Computed values

antipolar orthorhombic (Pbca) ZrO2 co-doped with 6.25 cat.% Ba and 12.5 cat.% Ta (no applied stress, one SQS realization with cell contents Zr26Ta4Ba2O64) was studied in HSE06 on r2SCAN+rVV10 geometries (remark: not checked against measurements), where its HOMO energy relative to the polar Pca2_1 phase, anion-aligned equals 0.05 eV and its anion-aligned conduction band edge, with the polar Pca21 phase's conduction band edge as zero equals -0.14 eV.
Within DD-PBE0 on HSE06 geometries, the complex formed by an yttrium dopant on a hafnium site and a fluorine dopant on an oxygen site in ferroelectric orthorhombic hafnium oxide (charge +1, spin 1/2, on the O site with 3 Hf at a mean 2.10 Å, about C1 symmetry, nucleus: F with 2 Hf at 2.18 to 2.23 Å, 1 Y at 2.20 Å and 1 O at 2.40 Å, part of the defect, 3.16 Å from the atom with the most spin) (remark: the electron may be partly the host's own) is found to have a ¹⁹F isotropic hyperfine interaction A_iso of -0.80 MHz, a ¹⁹F dipolar hyperfine coupling T (A∥ = A_iso + 2T) of 1.49 MHz and an integrated spin magnetization in the atom's Voronoi volume of -0.001 electrons.
The band of the Si-O stretch of OH bonded to Hf and Si (one mode per cell) at the reacting site before the step O-H* + O-HfCl3* → (O)2HfCl2* + HCl (earlier: HfCl4 binds at O-H and loses Cl as HCl) on Si(100)-(2×1) surface made up of H–Si–Si–OH dimers with all OH groups on one side of the row (A_cell = 1.2 nm²) was studied in r2SCAN+rVV10, where its harmonic vibrational frequency equals 723 cm-1 and its harmonic frequency with H replaced by D equals 701 cm-1.
Within r2SCAN, interstitial H near the interface of orthorhombic Hf0.5Zr0.5O2(100) on amorphous Al2O3 (3.6 Å into the amorphous Al2O3 from interface 1, bonded to 1 O at charge +1, bonded to 2 Al at charge -1, Fermi level at the VBM of orthorhombic Hf0.5Zr0.5O2, against H2 molecules) (remark: one site in one model; not checked against measurements) is found to have a defect formation energy in charge state 0 of 2.40 eV and a defect formation energy in charge state -1 of 4.14 eV.
Within r2SCAN+rVV10, Pd_3/C54-TiSi2(001) (bare) (minimum-energy geometry found, adsorbate–surface reaction allowed) (remark: this method missed its lab check; may include a change of the surface itself; it reacts with the surface, and a lower structure may well be missing; this method wrongly makes the bulk metal magnetic; the thin slab distorts; the surface is metastable, as it has a lower form) is found to have a formation energy per atom relative to the bulk metal of -0.85 eV.
Within PBEsol on r2SCAN geometries, Sc migration by the vacancy mechanism in RhSi in Pnma (on Rh's site, paired with a vacancy of Rh, axes b < a < c) (remark: not checked against measurements; an upper bound; activation energies built on it missed their lab check) is found to have a migration energy along [010] of 3.06 eV, an upper-bound migration barrier for diffusion in the (001) plane of 3.07 eV, an E_m (3D), upper bound of 3.64 eV and a maximum saddle-point energy of the dopant-moving jumps, with the lowest dopant–vacancy pair as zero of 1.60 eV.
C on Si's site next to P on Si's site in 3C-SiC in F-43m (3C polytype, charge +1, Cs symmetry, local vibrational mode: the highest of 6, mostly of atoms other than the defect's C and P, in a phonon gap) was studied in r2SCAN (remark: its lab check passed, but had no case like this), where its harmonic isotope shift ν(¹³C) − ν(¹²C) for one C neighbor 1.69 Å from the defect's C equals -5.1 cm-1.
The reaction MeOH → OMe* + H* (dissociative adsorption) on bare wurtzite ZnO(10-10) (1.34 nm² cell) was studied in transition-state theory on r2SCAN+rVV10 (remark: this method missed its lab check on barriers), where its log10 of the rate constant in s⁻¹ from the adsorbed state at 100 °C equals 6.1, its log10 of the rate constant in s⁻¹ from the adsorbed state at 200 °C equals 7.6, its log10 of the rate constant in s⁻¹ from the adsorbed state at 300 °C equals 8.6 and its log10 of the rate constant in s⁻¹ from the adsorbed state at 400 °C equals 9.3.
Within r2SCAN, the complex formed by a substitutional tin dopant and a substitutional sulfur dopant in germanium (experimental lattice constants, q = +2) is found to have a mean Bader charge per atom for 2 Ge atoms lying 3.1 Å from the defect center of 0.21 e, a q_Bader(Ge) at 3.2 Å from the defect centre (mean of 2 atoms, lower-valued of 2 distinct sets there) of -0.09 e, a net Bader charge of one germanium atom located 3.2 Å from the center of the defect, for the higher-valued of 2 kinds of site there of 0.22 e, a Bader charge on a single Ge atom at 3.3 Å from the defect centre of -0.09 e, a mean Bader charge per atom for 5 Ge atoms lying 4.2 Å from the defect center of 0.00 e and a Bader charge on a single Ge atom at 5.0 Å from the defect centre of 0.00 e.
Cu substituted at Al sites of the Al3Sc(111)/graphene bilayer coincidence interface (lowest-energy site, 0.87 nm² per solute atom, 3:16 surface-cell supercell match, 30° in-plane twist, strain of 1.8% and 1.8% applied to graphene) was studied in r2SCAN+rVV10 (remark: an idealized interface, with no sites tried inside the graphene), where its minimum Cu-Al distance from the solute equals 2.79 Å, its minimum Cu-Sc distance from the solute equals 2.91 Å, its Bader charge of the Cu solute equals -0.95 e and its volume of the Voronoi polyhedron around the Cu solute equals 16.5 Å3.
a lone Nb ad-atom on Co(0001) (no reaction with the surface) was studied in RPBE (remark: the same calculation in r2SCAN+rVV10 missed its lab check), where its E_bind vs. free atom (> 0 if bound) equals 5.24 eV.
Within r2SCAN-D4/SMD//B3LYP-D4, Ge–Si bond cleavage in GeH(SiH3)F-SiH3 (a cluster model of SiGe) by OH⁻ in aqueous solution (3 additional explicit water molecules, 1 M etchant, associative mechanism) (remark: this method missed its lab check) is found to have a Gibbs energy of the Ge–Si cleavage transition state (TS2) at 25 °C measured from the reactants at infinite separation of 101.5 kJ mol⁻¹ and a ΔG(separated reactants → H-transfer TS3) at 25 °C of 73.1 kJ mol⁻¹.